* vanadium indium oxide (VInO₂) [R3̄m, No. 166]: MS-B86bl heat of formation -1.69 eV/atom